DFT results

1. Pd4Si3Ge in Pm, #6: PET-MAD-S 1.6 (machine-learned potential) K_0 140 GPa
2. Fe2CoCu in Pmmm: PET-OMat-S (machine-learned potential) K_0 146 GPa